Relaxed structures from a DFT study of Ga on Si's site near the interface of amorphous SiO2 on amorphous InGaZnO4

They can include metastable forms and reference structures, such as a clean host or a free molecule. Learned potentials proposed many of the starting structures, and made any amorphous part.

A periodic cell (Ga21In20O150Si34Zn20, net moment 1 μB), relaxed in r2SCAN:
245
Lattice="11 0 0 0 11 0 0 0 26.3236" pbc="T T T"
O 6.569 4.307 0.032
Si 2.684 7.377 0.048
O 7.596 9.697 0.117
Si 9.243 10.011 0.12
O 6.609 1.653 0.365
Zn 8.682 2.114 0.536
O 4.38 3.372 0.511
O 6.62 6.993 0.465
Zn 0.215 5.509 0.625
Ga 6.211 10.859 0.581
O 9.523 0.461 0.685
O 1.891 2.052 0.72
In 4.982 5.639 0.704
O 1.179 7.282 0.674
O 9.355 5.869 0.788
O 9.849 8.864 1.13
O 2.733 10.138 1.073
O 3.886 7.524 1.166
In 8.369 7.406 1.684
Zn 2.838 3.515 1.854
Ga 0.464 8.38 2.101
In 1.829 0.659 2.249
O 8.957 3.041 2.219
O 0.915 4.478 2.187
O 5.741 10.535 2.323
Zn 4.198 9.149 2.399
O 4.096 5.093 2.579
Ga 10.589 3.357 2.92
O 10.405 7.122 3.077
O 0.513 10.117 3.064
O 5.831 2.557 3.164
O 1.975 8.02 3.227
O 3.028 2.194 3.373
Zn 7.687 2.302 3.398
O 7.84 8.379 3.433
O 0.459 1.866 3.535
Zn 3.44 6.734 3.537
O 3.312 10.511 3.571
Ga 5.367 4.255 3.669
O 6.835 5.366 3.711
Zn 7.144 10.134 3.691
Zn 0.588 5.733 3.816
In 4.812 0.927 3.975
O 8.355 0.633 4.173
O 4.826 7.997 4.192
Ga 1.908 9.581 4.307
O 10.21 4.338 4.515
Zn 6.522 7.176 4.536
In 10.416 0.418 4.62
In 9.538 7.955 4.77
O 2.228 5.827 4.883
Ga 2.28 1.945 5.092
O 6.038 10.691 5.237
In 8.238 4.822 5.268
O 4.632 4.381 5.384
O 1.49 0.287 5.478
O 7.172 3.035 5.565
O 10.339 9.598 5.62
O 8.112 6.824 5.691
O 3.987 1.626 5.856
O 2.433 8.778 5.876
Zn 4.886 9.113 5.933
O 10.938 6.871 6.09
Ga 1.738 7.139 6.216
In 7.699 1.059 6.274
O 9.909 1.678 6.306
O 1.691 3.318 6.266
Zn 10.688 3.49 6.313
Ga 3.033 4.717 6.281
Ga 5.583 3.451 6.704
O 6.036 7.934 7.087
O 9.291 4.702 7.232
In 1.945 10.306 7.338
O 2.78 6.198 7.397
Zn 9.952 9.642 7.511
O 8.11 10.421 7.471
Ga 4.343 0.888 7.591
O 5.979 1.748 7.553
Ga 9.967 6.448 7.625
O 4.151 10.053 7.576
O 6.45 4.852 7.656
O 3.858 3.737 7.836
Ga 7.398 8.781 7.927
O 9.095 7.975 8.185
O 2.605 1.111 8.281
Zn 10.139 1.533 8.317
O 8.335 2.199 8.447
Ga 2.225 2.886 8.425
Zn 5.643 6.561 8.415
O 1.381 8.626 8.45
O 0.108 10.873 8.445
Ga 7.872 4.019 8.568
O 0.39 3.099 8.758
O 0.314 5.991 8.825
Ga 6.687 1.488 9.382
In 2.23 6.888 9.37
O 4.266 7.6 9.499
O 4.952 0.694 9.7
O 6.831 9.141 9.668
Zn 4.698 4.04 9.776
Ga 10.716 4.52 9.759
In 4.707 9.585 9.758
O 6.504 3.315 9.896
O 8.884 4.886 9.893
Zn 0.783 9.593 10.017
O 2.993 3.017 10.207
O 6.32 6.205 10.409
O 3.489 5.516 10.578
O 7.62 0.788 10.819
O 2.796 10.128 10.805
In 8.328 9.796 10.935
O 10.336 10.433 10.947
In 3.122 1.131 11.012
O 1.353 8.011 11.085
Ga 7.953 5.914 11.197
Ga 4.781 6.745 11.299
O 9.78 2.587 11.443
O 0.508 4.982 11.367
Zn 2.333 4.258 11.557
O 9.027 7.33 11.68
In 7.732 2.709 11.771
Ga 10.632 1.008 11.949
O 4.812 8.561 11.995
O 1.316 1.699 12.054
O 5.729 2.645 12.368
In 0.166 6.968 12.402
O 7.709 4.689 12.565
Zn 10.476 3.957 12.682
In 2.762 9.023 12.749
O 7.687 9.606 12.894
O 3.642 1.216 13.087
O 4.649 5.799 13.056
O 2.274 6.966 13.354
Ga 5.852 9.282 13.449
O 9.977 0.151 13.501
Si 5.156 1.633 13.539
O 2.533 4.276 13.483
Zn 8.58 7.975 13.54
O 6.017 0.254 13.573
O 10.366 5.609 13.762
O 10.46 8.488 13.753
O 1.433 10.229 13.785
In 6.05 4.298 13.909
Si 3.205 5.731 13.888
Zn 7.967 0.325 13.973
In 1.982 2.191 14.075
O 8.299 2.254 14.11
O 10.925 2.813 14.147
Si 10.908 9.975 14.214
O 6.684 7.77 14.283
O 4.234 9.355 14.477
O 5.17 2.61 14.803
Si 9.57 2.712 15.044
Si 9.866 5.631 15.303
O 8.713 6.791 15.405
O 6.461 5.378 15.538
O 3.514 5.822 15.471
O 9.237 4.186 15.646
Si 7.058 6.834 15.57
O 10.507 10.166 15.795
Si 4.255 9.938 16.01
O 2.161 2.289 16.066
O 5.583 10.85 16.186
O 9.958 1.742 16.269
O 0.078 5.991 16.286
O 2.98 10.843 16.321
O 8.069 0.085 16.355
Si 9.682 0.218 16.709
O 6.71 7.59 16.941
Si 3.689 5.339 17.021
Si 2.656 1.218 17.142
O 4.518 3.977 17.07
O 4.36 8.765 17.099
Si 6.677 0.479 17.176
O 6.434 2.057 17.465
O 2.196 5.164 17.638
Si 0.732 5.842 17.752
Si 5.372 7.749 17.843
O 4.53 6.38 17.945
Si 5.09 2.825 18.028
O 3.934 1.681 18.051
O 1.522 0.807 18.21
O 10.032 0.044 18.269
O 0.898 7.346 18.337
O 6.765 10.723 18.582
O 10.746 4.974 18.705
Si 0.181 0.903 19.071
O 10.652 2.412 19.148
O 5.956 8.309 19.248
O 5.437 3.521 19.467
O 2.968 8.42 19.664
Si 1.499 7.74 19.781
Si 6.205 9.833 19.796
Si 10.59 3.842 19.854
O 4.732 10.317 20.268
O 3.204 4.295 20.522
O 0.538 8.797 20.535
O 0.465 0.376 20.566
O 9.168 3.915 20.658
O 1.614 6.412 20.659
Si 4.779 4.175 20.812
Si 3.723 9.207 20.875
O 0.725 4.012 20.983
O 7.204 10.002 21.035
Si 1.971 4.988 21.305
O 5.283 5.626 21.337
Si 0.983 10.096 21.405
O 2.58 10.031 21.673
O 4.532 8.145 21.783
O 5.043 3.14 22.021
O 7.092 7.273 22.019
Si 8.972 4.114 22.245
Si 5.503 6.936 22.289
O 6.593 1.12 22.522
Si 7.255 10.642 22.537
O 9.153 5.687 22.592
O 9.45 8.327 22.711
O 7.523 3.62 22.794
O 2.285 5.255 22.845
Si 8.43 7.103 22.891
O 0.328 10.112 22.872
O 8.833 10.898 22.868
Si 6.231 2.613 22.953
O 10.133 3.36 23.094
Si 9.85 9.757 23.377
O 6.617 9.694 23.631
O 5.312 6.795 23.895
O 5.712 2.671 24.486
Ga 2.279 4.685 24.515
O 8.076 7.036 24.49
Si 10.552 3.289 24.646
O 2.76 2.96 24.66
O 0.368 1.92 24.92
In 6.305 8.273 25.04
O 9.849 9.676 24.986
O 2.597 0.352 25.083
O 0.469 4.585 25.158
O 2.796 8.607 25.305
Si 1.938 1.816 25.415
O 9.159 3.409 25.488
In 8.153 5.308 25.585
O 3.05 5.875 25.768
O 4.899 10.041 25.866
Si 3.244 10.088 25.861
Si 5.728 2.922 26.077

A periodic cell (Ga21In20O150Si34Zn20, charge -1), relaxed in r2SCAN:
245
Lattice="11 0 0 0 11 0 0 0 26.3236" pbc="T T T"
O 4.362 7.297 0.029
O 6.923 4.501 0.082
Si 9.288 10.1 0.14
O 7.595 9.966 0.164
O 4.673 10.224 0.17
O 6.647 1.863 0.4
Zn 0.564 5.724 0.415
O 9.699 0.561 0.56
Zn 8.783 2.173 0.576
O 4.633 3.796 0.556
Ga 6.229 0.122 0.725
O 2.164 2.357 0.712
O 1.566 7.459 0.675
O 9.647 5.991 0.936
O 2.019 10.286 0.884
In 5.475 5.791 0.994
O 6.779 7.415 1.133
O 9.997 9.046 1.178
Zn 3.018 3.814 1.885
In 8.751 7.506 1.922
Ga 0.924 8.755 1.902
O 1.102 4.693 2.139
In 1.872 0.959 2.213
O 9.061 3.227 2.176
O 6.053 10.774 2.506
O 4.329 5.398 2.709
Zn 4.593 9.371 2.675
Ga 10.715 3.609 2.829
O 2.723 8.453 2.903
O 10.932 7.483 3.097
O 6.025 2.831 3.177
O 0.719 10.238 3.2
O 3.5 10.931 3.337
O 0.474 2.026 3.367
O 3.169 2.541 3.433
Zn 7.882 2.466 3.454
O 8.184 8.529 3.675
Ga 5.564 4.493 3.803
Zn 0.851 5.91 3.794
Zn 3.692 6.979 3.76
O 7.032 5.613 3.913
Zn 7.415 10.267 3.85
In 5.042 1.195 4.002
O 8.56 0.816 4.24
Ga 2.255 9.834 4.186
O 5.159 8.225 4.263
O 10.388 4.541 4.471
In 10.645 0.608 4.673
In 9.968 8.18 4.815
O 2.408 6.136 4.934
Zn 6.854 7.4 4.85
Ga 2.563 2.21 5.148
O 6.186 10.888 5.287
O 1.759 0.561 5.417
In 8.43 4.933 5.361
O 4.779 4.589 5.467
O 7.298 3.16 5.598
O 2.659 9.01 5.744
O 10.55 9.85 5.801
O 4.261 1.882 5.914
O 8.595 6.947 5.87
Zn 5.054 9.31 5.97
O 0.191 7.017 6.132
In 7.917 1.227 6.35
O 10.11 1.877 6.307
O 1.879 3.55 6.276
Zn 10.886 3.666 6.286
Ga 3.156 4.979 6.275
Ga 1.897 7.519 6.519
Ga 5.654 3.516 6.745
O 6.222 7.94 6.956
O 9.466 4.764 7.287
In 2.006 10.489 7.269
O 3.016 6.378 7.447
Ga 9.997 6.623 7.514
O 8.156 10.522 7.527
O 6.144 1.832 7.616
O 4.267 10.145 7.574
Ga 4.519 0.967 7.652
O 6.6 4.913 7.681
Zn 10.032 9.838 7.673
O 4.017 3.901 7.907
Ga 7.516 8.831 7.901
O 2.765 1.258 8.23
O 1.585 8.622 8.201
Zn 10.377 1.675 8.324
O 9.213 8.123 8.302
Ga 2.411 3.035 8.449
Zn 5.674 6.603 8.366
O 0.327 0.008 8.47
O 8.504 2.218 8.456
Ga 7.98 4.023 8.594
O 0.579 3.248 8.759
O 0.359 6.163 8.791
Ga 6.849 1.451 9.402
In 2.291 6.956 9.403
O 4.36 7.622 9.491
O 6.844 9.063 9.62
O 5.057 0.703 9.693
Ga 10.786 4.67 9.658
In 4.768 9.606 9.733
Zn 4.861 4.104 9.835
O 6.643 3.286 9.927
O 8.951 4.901 9.925
Zn 0.94 9.639 9.976
O 3.15 3.041 10.25
O 6.275 6.081 10.43
O 3.479 5.561 10.583
O 2.854 10.114 10.738
O 10.324 10.314 10.845
O 7.692 0.685 10.857
In 8.373 9.611 10.902
In 3.16 1.123 10.95
O 1.399 8.002 11.094
Ga 7.927 5.839 11.212
O 0.546 4.969 11.322
Ga 4.778 6.729 11.317
O 9.777 2.521 11.403
Zn 2.376 4.264 11.533
O 8.962 7.297 11.652
Ga 10.582 0.895 11.794
In 7.745 2.66 11.8
O 1.282 1.593 11.944
O 4.765 8.496 12.04
O 5.718 2.508 12.348
In 0.149 6.903 12.339
Zn 10.577 3.834 12.602
O 7.618 4.641 12.583
In 2.702 8.937 12.723
O 7.586 9.471 12.831
O 3.611 1.105 13.04
O 4.576 5.716 13.072
O 9.931 0.065 13.381
O 2.196 6.867 13.392
Si 5.111 1.534 13.529
O 2.46 4.169 13.463
Zn 8.515 7.884 13.543
Ga 5.763 9.196 13.52
O 5.938 0.133 13.646
O 10.234 5.5 13.626
Zn 7.916 0.214 13.696
O 10.411 8.396 13.668
O 1.371 10.17 13.752
In 5.962 4.215 13.89
Si 3.124 5.624 13.896
In 1.906 2.02 13.973
O 8.223 2.108 13.999
O 10.866 2.688 14.13
Si 10.831 9.893 14.119
O 6.634 7.738 14.38
O 4.085 9.228 14.504
O 5.095 2.53 14.776
Si 9.474 2.552 14.963
Si 9.767 5.461 15.174
O 8.655 6.653 15.386
O 9.103 4.033 15.525
O 6.372 5.286 15.534
O 3.441 5.655 15.481
Si 7.001 6.726 15.61
O 10.341 10.024 15.674
O 2.121 2.031 15.951
O 0.049 5.719 16.102
Si 4.061 9.707 16.072
O 9.731 1.547 16.198
O 5.381 10.617 16.272
O 2.747 10.533 16.49
O 7.888 10.787 16.466
Si 9.497 0.008 16.637
Si 3.595 5.136 17.017
O 6.658 7.413 17.026
Si 2.476 1.02 17.127
O 4.389 3.754 17.071
O 4.227 8.472 17.085
Si 6.506 0.213 17.245
O 6.309 1.812 17.395
O 2.09 4.991 17.613
Si 0.569 5.536 17.615
Si 5.271 7.519 17.868
O 3.788 1.432 18.005
Si 4.961 2.55 17.957
O 4.468 6.129 17.961
O 1.262 0.944 18.188
O 9.937 10.74 18.156
O 0.523 7.019 18.273
O 10.574 4.537 18.416
O 6.465 10.566 18.729
Si 10.916 0.71 19.021
O 10.045 2.059 19.224
O 5.756 8.108 19.302
O 5.359 3.114 19.428
O 2.572 8.075 19.605
Si 10.354 3.567 19.696
Si 1.115 7.369 19.729
Si 5.838 9.635 19.889
O 4.291 9.981 20.241
O 0.278 0.04 20.435
O 3.134 4.081 20.376
O 1.259 5.994 20.534
O 0.145 8.408 20.507
O 0.693 3.464 20.568
O 9.143 4.119 20.641
Si 4.699 3.904 20.669
Si 3.324 8.828 20.837
O 5.297 5.396 20.873
Si 1.76 4.553 21.085
Si 0.604 9.74 21.325
O 6.649 9.817 21.265
O 4.126 7.72 21.702
O 2.176 9.584 21.692
O 4.926 3.047 22.03
Si 5.106 6.474 22.081
Si 8.828 3.943 22.219
O 6.609 7.06 22.28
O 7.513 3.04 22.428
O 1.84 4.635 22.654
O 10.826 9.879 22.714
Si 6.714 10.379 22.803
O 6.057 0.86 22.901
O 8.993 8.029 22.907
Si 6.098 2.466 22.975
O 10.124 3.316 22.951
O 8.578 5.391 22.963
O 8.306 10.586 23.085
Si 7.909 6.871 23.176
O 4.598 5.749 23.42
Si 9.448 9.505 23.427
Ga 3.058 4.896 23.938
O 6.058 9.391 23.884
O 5.864 2.963 24.5
Si 10.529 3.346 24.527
O 3.103 3.261 24.713
O 7.568 6.863 24.779
O 0.654 2.24 24.858
O 9.713 9.517 25.013
O 2.825 0.66 25.122
O 10.847 4.847 25.095
O 2.351 6.105 25.125
O 2.813 8.916 25.143
O 9.073 3.108 25.268
Si 2.2 2.163 25.397
In 8.713 5.229 25.617
In 6.217 8.383 25.637
Si 2.781 7.446 25.871
Si 3.077 10.302 25.958
Si 5.934 3.219 26.088

A periodic cell (Ga21In20O150Si34Zn20, charge -1), relaxed in r2SCAN:
245
Lattice="11 0 0 0 11 0 0 0 26.3236" pbc="T T T"
Si 2.814 7.647 0.006
O 7.688 10.123 0.141
Si 9.368 10.122 0.161
O 6.803 1.978 0.465
O 9.893 0.548 0.592
Zn 8.925 2.154 0.6
O 4.648 3.699 0.586
Zn 0.382 5.683 0.617
O 1.287 7.502 0.59
Ga 6.291 0.248 0.722
O 2.146 2.355 0.712
In 5.125 5.883 0.786
O 9.458 5.955 0.923
O 6.599 7.43 0.896
O 2.425 10.357 0.904
O 3.977 7.805 1.16
O 9.835 8.967 1.218
Zn 2.991 3.746 1.905
In 8.488 7.404 1.938
Ga 0.558 8.538 2.078
In 1.848 0.874 2.186
O 9.066 3.155 2.241
O 1.029 4.691 2.231
O 5.941 10.739 2.425
Zn 4.511 9.211 2.482
O 4.218 5.306 2.642
Ga 10.694 3.562 2.931
O 10.5 7.28 3.119
O 0.588 10.25 3.084
O 5.934 2.739 3.196
O 2.054 8.136 3.184
O 3.126 2.35 3.38
Zn 7.788 2.416 3.434
O 3.441 10.642 3.384
O 0.517 2.01 3.46
Zn 3.509 6.9 3.647
Ga 5.49 4.441 3.717
O 7.952 8.466 3.663
O 6.958 5.57 3.849
Zn 7.269 10.23 3.825
Zn 0.703 5.93 3.932
In 4.908 1.07 3.966
O 8.464 0.747 4.204
O 4.968 8.126 4.178
Ga 2.065 9.72 4.207
O 10.309 4.481 4.547
In 10.547 0.551 4.63
Zn 6.648 7.321 4.848
In 9.724 8.121 4.856
O 2.33 6.041 4.971
Ga 2.427 2.11 5.099
In 8.34 4.894 5.343
O 6.067 10.812 5.268
O 1.656 0.446 5.404
O 4.717 4.524 5.409
O 7.242 3.117 5.585
O 10.516 9.76 5.719
O 2.62 8.946 5.782
O 4.137 1.798 5.871
O 8.418 6.888 5.894
Zn 4.868 9.241 5.897
O 0.089 6.973 6.103
In 7.834 1.177 6.322
O 10.019 1.794 6.293
O 1.803 3.457 6.262
Zn 10.8 3.585 6.336
Ga 3.105 4.894 6.272
Ga 1.829 7.433 6.491
Ga 5.603 3.483 6.698
O 6.104 7.918 6.919
O 9.377 4.726 7.286
In 1.958 10.417 7.278
O 8.137 10.434 7.401
O 2.946 6.304 7.454
Ga 9.951 6.558 7.535
Ga 4.433 0.933 7.586
O 6.061 1.795 7.58
Zn 10.001 9.755 7.606
O 4.212 10.109 7.579
O 6.52 4.886 7.655
Ga 7.442 8.785 7.839
O 3.948 3.83 7.856
O 2.692 1.197 8.23
O 1.492 8.558 8.2
Zn 10.273 1.595 8.319
Zn 5.608 6.577 8.338
O 9.143 8.069 8.265
O 8.415 2.19 8.439
Ga 2.321 2.972 8.397
O 0.247 10.941 8.448
Ga 7.918 4.012 8.571
O 0.485 3.189 8.72
O 0.316 6.096 8.783
Ga 6.746 1.47 9.388
In 2.251 6.921 9.395
O 4.318 7.608 9.478
O 6.813 9.106 9.565
O 4.99 0.702 9.698
Ga 10.744 4.609 9.668
In 4.725 9.598 9.709
Zn 4.771 4.068 9.781
O 6.565 3.301 9.901
O 8.91 4.852 9.923
Zn 0.883 9.611 9.976
O 3.056 3.027 10.204
O 6.306 6.149 10.407
O 3.493 5.532 10.568
O 2.81 10.101 10.733
O 7.642 0.719 10.819
In 8.329 9.677 10.849
In 3.126 1.114 10.933
O 10.297 10.327 10.879
O 1.377 7.982 11.082
Ga 7.934 5.853 11.2
O 0.523 4.956 11.316
Ga 4.786 6.729 11.288
O 9.771 2.51 11.418
Zn 2.354 4.259 11.519
O 8.997 7.283 11.658
Ga 10.582 0.894 11.842
In 7.736 2.673 11.766
O 1.277 1.593 11.964
O 4.77 8.51 12.008
O 5.724 2.547 12.34
In 0.142 6.913 12.351
Zn 10.546 3.852 12.611
O 7.645 4.646 12.571
In 2.708 8.944 12.703
O 7.603 9.508 12.796
O 3.62 1.133 13.02
O 4.604 5.738 13.053
O 9.945 0.074 13.442
O 2.488 4.19 13.447
O 2.219 6.885 13.375
Si 5.122 1.558 13.509
Zn 8.534 7.926 13.511
Ga 5.784 9.218 13.472
O 5.959 0.162 13.608
Zn 7.934 0.235 13.743
O 10.299 5.513 13.671
O 10.423 8.41 13.718
O 1.393 10.167 13.759
In 5.988 4.231 13.883
Si 3.154 5.646 13.874
In 1.929 2.062 13.969
O 8.243 2.138 14.024
O 10.884 2.714 14.129
Si 10.861 9.904 14.168
O 6.67 7.765 14.346
O 4.13 9.255 14.479
O 5.11 2.544 14.766
Si 9.5 2.591 14.976
Si 9.806 5.499 15.211
O 8.685 6.683 15.385
O 6.395 5.323 15.514
O 3.474 5.685 15.461
O 9.14 4.069 15.551
Si 7.035 6.758 15.582
O 10.43 10.074 15.743
O 2.154 2.092 15.948
Si 4.125 9.763 16.035
O 9.799 1.613 16.223
O 0.059 5.774 16.177
O 5.444 10.683 16.22
O 2.811 10.593 16.441
O 7.961 10.86 16.427
Si 9.567 0.08 16.671
Si 3.649 5.186 16.999
O 6.701 7.461 16.993
Si 2.532 1.065 17.101
O 4.449 3.807 17.065
O 4.292 8.55 17.075
Si 6.567 0.279 17.195
O 6.36 1.873 17.396
O 2.155 5.035 17.617
Si 0.655 5.634 17.663
Si 5.325 7.577 17.845
O 4.513 6.193 17.937
O 3.842 1.473 17.983
Si 5.003 2.6 17.955
O 1.334 0.949 18.174
O 9.956 10.885 18.221
O 0.692 7.143 18.266
O 10.692 4.693 18.564
O 6.549 10.601 18.657
Si 0.013 0.806 19.06
O 10.258 2.208 19.314
O 5.833 8.153 19.278
O 5.348 3.16 19.441
O 2.737 8.221 19.606
Si 1.276 7.52 19.718
Si 10.482 3.712 19.834
Si 5.996 9.677 19.85
O 4.496 10.062 20.333
O 0.403 0.159 20.481
O 3.173 4.161 20.538
O 0.299 8.556 20.491
O 1.414 6.171 20.557
Si 4.75 3.954 20.711
O 9.184 4.183 20.711
O 0.738 3.713 20.831
O 5.38 5.436 20.885
Si 3.49 8.917 20.872
O 6.938 9.866 21.14
Si 1.866 4.787 21.255
Si 0.767 9.855 21.351
O 4.25 7.768 21.726
O 2.34 9.69 21.713
O 5.013 3.095 22.058
Si 5.25 6.531 22.083
O 6.773 7.097 22.184
Si 8.908 4.03 22.293
O 7.581 3.17 22.564
O 6.223 0.899 22.741
Si 6.93 10.449 22.667
O 2.019 5.091 22.807
O 9.151 8.138 22.825
O 0.02 9.954 22.765
Si 6.174 2.486 22.989
O 10.2 3.418 23.032
O 8.706 5.492 23.037
O 8.498 10.691 23.049
Si 8.053 7.001 23.122
Si 9.613 9.587 23.422
O 4.808 5.833 23.468
O 6.255 9.411 23.682
Ga 3.258 5.075 24.116
O 5.847 2.803 24.541
Si 10.624 3.436 24.602
O 3.082 3.388 24.737
O 7.715 7.053 24.715
O 0.698 2.266 24.855
O 2.896 0.732 25.041
O 9.792 9.547 25.024
O 0.001 4.917 25.172
O 9.166 3.202 25.349
O 3.004 8.881 25.253
Si 2.244 2.213 25.396
In 8.641 5.284 25.529
In 6.459 8.622 25.514
O 3.271 6.18 25.71
Si 3.288 10.391 25.874
Si 5.966 3.243 26.094
O 4.946 10.361 26.124
O 6.774 4.665 26.212

A periodic cell (Ga21In20O150Si34Zn20, charge -1), relaxed in HSE06:
245
Lattice="11 0 0 0 11 0 0 0 26.3236" pbc="T T T"
O 6.556 4.333 0.062
O 7.597 9.703 0.141
Si 9.241 10.043 0.102
O 6.562 1.671 0.353
O 6.644 7 0.444
Zn 8.643 2.155 0.547
O 4.359 3.435 0.507
O 9.501 0.507 0.607
O 1.206 7.326 0.64
Ga 6.187 10.867 0.578
O 1.911 2.079 0.705
Zn 0.226 5.57 0.656
In 4.965 5.669 0.727
O 9.363 5.954 0.811
O 3.941 7.566 1.038
O 2.709 10.189 1.031
O 9.885 8.924 1.117
In 8.376 7.52 1.635
Zn 2.8 3.562 1.882
Ga 0.535 8.42 2.088
In 1.811 0.706 2.246
O 8.902 3.095 2.218
O 0.887 4.513 2.208
O 5.729 10.533 2.31
Zn 4.11 9.149 2.382
O 4.088 5.147 2.597
Ga 10.547 3.395 2.908
O 10.521 7.186 3.102
O 2.145 8.139 3.102
O 0.535 10.128 3.057
O 5.799 2.575 3.174
O 0.361 1.849 3.413
O 2.979 2.254 3.397
Zn 7.665 2.327 3.425
O 7.878 8.401 3.411
O 3.298 10.604 3.526
Ga 5.332 4.268 3.688
O 6.813 5.349 3.742
Zn 3.434 6.76 3.673
Zn 7.126 10.146 3.691
Zn 0.588 5.748 3.926
In 4.814 0.939 3.968
O 8.337 0.649 4.171
O 4.859 8.02 4.188
Ga 1.934 9.624 4.277
O 10.179 4.357 4.515
Zn 6.548 7.184 4.486
In 10.41 0.448 4.613
In 9.569 7.965 4.76
O 2.202 5.944 4.97
Ga 2.324 1.978 5.13
O 6.014 10.702 5.227
In 8.212 4.834 5.291
O 4.588 4.398 5.395
O 1.489 0.345 5.451
O 7.146 3.047 5.57
O 8.128 6.843 5.65
O 10.338 9.622 5.588
O 2.469 8.833 5.819
O 4.025 1.654 5.853
Zn 4.882 9.114 5.933
O 10.939 6.887 6.116
In 7.718 1.085 6.279
O 9.888 1.702 6.27
O 1.688 3.358 6.25
Zn 10.674 3.492 6.307
Ga 2.989 4.791 6.281
Ga 1.689 7.325 6.513
Ga 5.536 3.447 6.702
O 6.029 7.941 7.109
O 9.268 4.717 7.235
In 1.909 10.322 7.316
O 8.104 10.416 7.43
O 2.806 6.201 7.462
Zn 9.951 9.641 7.493
Ga 4.341 0.881 7.584
O 5.969 1.747 7.555
Ga 9.956 6.457 7.632
O 4.134 10.055 7.584
O 6.433 4.833 7.659
O 3.841 3.735 7.845
Ga 7.398 8.793 7.92
O 2.606 1.122 8.232
O 9.073 7.971 8.185
O 1.401 8.468 8.226
Zn 10.166 1.49 8.292
O 8.33 2.179 8.432
Ga 2.225 2.882 8.429
Zn 5.63 6.56 8.415
O 0.148 10.825 8.41
Ga 7.864 3.996 8.55
O 0.393 3.096 8.747
O 0.293 5.984 8.84
Ga 6.662 1.5 9.369
In 2.226 6.883 9.419
O 4.264 7.601 9.537
O 4.932 0.688 9.702
O 6.822 9.183 9.652
In 4.697 9.585 9.717
Zn 4.677 4.015 9.759
Ga 10.715 4.504 9.751
O 6.492 3.315 9.893
O 8.877 4.818 9.907
Zn 0.811 9.589 10.014
O 2.975 2.981 10.221
O 6.34 6.224 10.418
O 3.513 5.499 10.589
O 7.583 0.822 10.809
O 2.799 10.107 10.787
In 8.301 9.87 10.9
O 10.286 10.434 10.93
In 3.122 1.105 11.032
O 1.362 7.97 11.088
Ga 7.961 5.873 11.195
Ga 4.796 6.734 11.305
O 0.512 4.937 11.363
O 9.778 2.538 11.494
Zn 2.348 4.255 11.56
In 7.735 2.716 11.742
O 9.063 7.236 11.706
Ga 10.628 0.951 11.962
O 4.797 8.529 12.033
O 1.321 1.623 12.089
O 5.757 2.627 12.381
In 0.163 6.93 12.392
O 7.693 4.661 12.565
Zn 10.502 3.908 12.694
In 2.751 8.957 12.727
O 7.668 9.587 12.842
O 3.667 1.222 13.089
O 4.661 5.775 13.071
O 2.284 6.925 13.368
O 10.002 0.103 13.536
Si 5.182 1.624 13.546
O 2.558 4.247 13.489
Zn 8.581 7.969 13.498
Ga 5.854 9.267 13.457
O 6.031 0.239 13.596
O 10.396 5.562 13.771
O 10.459 8.442 13.759
O 1.448 10.139 13.804
Zn 7.988 0.305 13.94
In 6.059 4.281 13.912
Si 3.22 5.703 13.897
In 2.005 2.177 14.077
O 8.336 2.217 14.135
O 10.96 2.784 14.177
Si 10.92 9.918 14.232
O 6.738 7.802 14.337
O 4.253 9.35 14.495
O 5.199 2.6 14.806
Si 9.602 2.668 15.061
Si 9.891 5.585 15.304
O 8.746 6.742 15.423
O 6.472 5.381 15.519
O 3.523 5.792 15.482
Si 7.104 6.817 15.586
O 9.271 4.141 15.666
O 10.513 10.108 15.814
Si 4.287 9.914 16.024
O 2.203 2.229 16.061
O 5.596 10.848 16.215
O 9.991 1.692 16.281
O 0.107 5.945 16.283
O 8.085 0.061 16.403
O 3.004 10.788 16.384
Si 9.7 0.173 16.719
Si 3.707 5.326 17.029
O 6.771 7.534 16.984
O 4.527 3.961 17.086
O 4.423 8.726 17.09
Si 6.693 0.469 17.2
Si 2.683 1.184 17.159
O 6.45 2.047 17.491
O 2.219 5.17 17.659
Si 0.741 5.816 17.752
Si 5.418 7.716 17.849
O 4.56 6.36 17.949
Si 5.102 2.811 18.04
O 3.951 1.668 18.068
O 1.547 0.806 18.234
O 10.067 -0.001 18.276
O 0.864 7.325 18.334
O 6.761 10.722 18.61
O 10.763 4.933 18.697
Si 0.197 0.875 19.073
O 10.649 2.375 19.151
O 5.972 8.298 19.257
O 5.44 3.514 19.477
O 2.936 8.402 19.65
Si 10.595 3.807 19.846
Si 1.473 7.717 19.772
Si 6.188 9.823 19.803
O 4.703 10.29 20.25
O 3.206 4.281 20.535
O 0.52 8.768 20.539
O 0.472 0.347 20.568
O 9.177 3.877 20.647
O 1.597 6.381 20.629
Si 4.778 4.157 20.82
Si 3.7 9.18 20.857
O 0.731 3.976 20.971
O 7.162 10.012 21.055
Si 1.961 4.97 21.296
O 5.28 5.602 21.354
Si 0.972 10.065 21.406
O 2.566 9.994 21.671
O 4.512 8.119 21.753
O 5.044 3.111 22.015
O 7.071 7.275 22.002
Si 8.967 4.109 22.227
Si 5.49 6.93 22.28
O 9.13 5.691 22.511
O 6.576 1.108 22.591
Si 7.247 10.639 22.555
O 9.424 8.314 22.703
O 7.524 3.599 22.761
O 2.248 5.263 22.828
O 8.831 10.89 22.841
Si 8.408 7.086 22.867
O 0.313 10.082 22.866
Si 6.228 2.617 22.967
O 10.125 3.396 23.108
Si 9.829 9.74 23.363
O 6.647 9.675 23.651
O 5.294 6.816 23.88
O 5.709 2.739 24.491
Ga 2.257 4.714 24.505
O 8.053 6.986 24.457
O 2.747 2.994 24.641
Si 10.543 3.333 24.66
O 0.363 1.967 24.926
O 2.593 0.395 25.049
In 6.295 8.258 25.037
O 9.815 9.667 24.966
O 0.458 4.622 25.168
O 2.774 8.661 25.253
Si 1.937 1.853 25.406
O 9.153 3.458 25.5
In 8.144 5.34 25.66
O 3.039 5.911 25.715
Si 3.232 10.129 25.831
O 4.886 10.076 25.834
Si 5.705 2.962 26.088
Si 2.697 7.416 26.306
